Computed values

- amorphous InGaZnO4 generated with a cooling rate of 270 K/ps, O atom (neighbours Zn at 1.85 Å (which has 3 O), In at 2.03 Å (4 O), In at 2.22 Å (6 O); 3.19 Å from the defect) at an O vacancy (charge +2; the missing O was bonded to 2 In and 1 Zn; nearest metals Zn at 2.0 Å, In at 2.0 Å, In at 2.6 Å, Ga at 3.1 Å and Ga at 3.2 Å), 1 eV broadening, energies calibrated against the measured ZnO peak: r²SCAN with a full core hole (remark: not checked against measurements; a learned potential made the glass) O K-edge absorption cross section at the 1st of 3 peaks 1.09 Mb, peak absorption cross section at the oxygen K edge (2nd peak out of 3) 0.72 Mb, oxygen K-edge X-ray absorption cross section at peak 3 of 3 0.55 Mb